DFT results

- MgCd3Te4 [I-42m], (102) surface: r2SCAN+rVV10 ionization potential 5.67 eV